Formula, Case, Method, Remark, Result
gaseous Ir(thd), "name: (2,2,6,6-tetramethyl-3,5-heptanedionato)iridium", PBE0-D3(BJ)//ωB97X-D3(BJ), not checked against measurements; a ground state's spin is unsure, adiabatic EA 0.64 eV
reaction Rh(cod)Cp(g) + 1/2 CH3OH(g) → Rh(s) + cod(g) + CpH(g) + 1/2 HCHO(g), "cod: 1,5-cyclooctadiene", r²SCAN+rVV10//rev-vdW-DF2, "this method missed its lab check, putting depositions too far uphill", electronic energy of reaction 1.02 eV; Gibbs free energy of reaction at 200 °C and 1 bar partial pressure of each gas 0.04 eV; Gibbs free energy of reaction at 300 °C and 1 bar partial pressure of each gas -0.14 eV; Gibbs free energy of reaction at 400 °C and 1 bar partial pressure of each gas -0.33 eV
oxidative addition IrCl(CO)3(g) + Si2H6(g) → Ir(SiH3)2Cl(CO)3(g), -, CCSD(T)//ωB97X-D3(BJ), the same calculation in ωB97M-V missed its lab check on transition metals' reaction enthalpies, enthalpy of reaction at 298 K -98.1 kJ mol⁻¹
amorphous indium gallium zinc oxide with an atomic ratio of In:Ga:Zn = 1:3:2, "O atom (neighbours Zn at 1.90 Å (which has 4 O), Ga at 1.91 Å (4 O), Ga at 1.93 Å (4 O); 1.77 Å from the defect) at an O vacancy (charge +1; the missing O was bonded to 2 Ga and 1 Zn; nearest metals Ga at 1.7 Å, Ga at 1.7 Å, Zn at 2.6 Å, Ga at 3.3 Å and Zn at 3.5 Å)", HSE06 on r²SCAN geometries, not checked against measurements; a learned potential made the glass; this form is never the stable one in HSE06, ¹⁷O isotropic hyperfine coupling constant -88.0 MHz; ¹⁷O hyperfine coupling A_xx (smallest-magnitude principal value) -77.0 MHz; ¹⁷O hyperfine coupling A_yy (intermediate-magnitude principal value) -78.0 MHz; largest-magnitude principal value of the ¹⁷O hyperfine tensor -109 MHz
amorphous ternary oxide containing indium and zinc in a mole ratio of 1 to 1, "In atom (bonded to 5 O; 2.74 Å from the defect) at an O vacancy holding one H (charge +1; as H on metal; the missing O was bonded to 3 In and 1 Zn; nearest metals Zn at 2.0 Å, In at 2.2 Å, In at 2.2 Å, In at 2.7 Å and Zn at 3.3 Å)", r²SCAN, "such values missed their lab check, which had only other elements; a learned potential made the glass", ¹¹⁵In quadrupole coupling C_Q (eQV_zz/h) -265 MHz; asymmetry parameter η of the electric field gradient tensor 0.49
formation of [Ni(NH3)5(H2O)]²⁺ from [Ni(NH3)4(H2O)2]²⁺ and NH3 in aqueous solution with release of H2O, -, r²SCAN-D4/SMD//B3LYP-D4 with 12 explicit outer waters, the same calculation in ωB97M-V/SMD missed its lab check; the method's mean absolute error on like measurements is 1.9 log units, log K for binding at 25 °C 4.4
fluorite-type ScH2, -, PBEsol + Boltzmann transport with electron-phonon scattering, the same calculation in r2SCAN missed its lab check on Hall coefficients for a constant mean free path, weak-field ordinary Hall coefficient at 295 K 1.19 ×10⁻¹⁰ m³/C; Hall mobility limited by electron-phonon scattering at T = 295 K 11 cm2/V·s
amorphous In-Ga oxide (In:Ga = 2:1), "13 O atoms (those within 4 Å of the defect) at interstitial H (charge -1; as H on metal; nearest metals In at 1.9 Å, In at 1.9 Å, Ga at 2.5 Å, Ga at 2.6 Å and In at 3.2 Å)", r²SCAN, "not checked against measurements; a learned potential made the glass; usually not the lowest form at this charge; includes a lasting rearrangement of the glass; without the cell's charged background, about 0.2 eV higher per unit of positive charge", initial-state contribution to the mean oxygen 1s binding-energy shift from the same atoms in the absence of the defect -0.13 eV
bare tungsten(110), "MoOF4 adsorbed on a full inhibitor layer of bis(dimethylamino)dimethylsilane (bound by SiMe2(NMe2)2 → SiC4H12N* + C2H6N*; 1.3 per nm²), less one molecule per cell,, supercell area of 1.48 nm²", optB88-vdW//r²SCAN+rVV10, not checked against measurements, molecular adsorption energy (negative if bound) -4.08 eV
Zr segregated at the Σ9 (221)[1-10] symmetric tilt grain boundary in bcc Mo, "on a Mo site at a distance of 3.2 Å from the grain boundary plane, 1 solute atom per 0.89 nm² of boundary", r²SCAN, this method missed its lab check, "ΔE_seg (bulk Mo substitutional reference, negative = exothermic segregation) -0.09 eV"
bare AlN (10-10) substrate, "Si atom (bonded to 2 N and 2 C) of intact adsorbed SiMe2(NMe2)2, at a coverage of 1.08/nm²", HSE06 ΔSCF on r²SCAN+rVV10 geometries, "its lab check passed, but had no case like this; at best metastable, as a reacted form is lower", "Si 2p3/2 core ionization energy (relative to the vacuum level of the surface with no adsorbate, calibrated using one experimental peak) 107.57 eV"
amorphous In-Ga-Zn oxide (In:Ga:Zn = 5:1:6), "In atom (bonded to 5 O; 3.25 Å from the defect) at an O vacancy (charge 0; the missing O was bonded to 2 In and 2 Zn; nearest metals Zn at 1.7 Å, In at 1.8 Å, In at 2.0 Å, Zn at 2.4 Å and Zn at 3.1 Å)", r²SCAN, "such values missed their lab check, which had only other elements; a learned potential made the glass", ¹¹⁵In quadrupole coupling C_Q (eQV_zz/h) -155 MHz; asymmetry parameter η of the electric field gradient tensor 0.58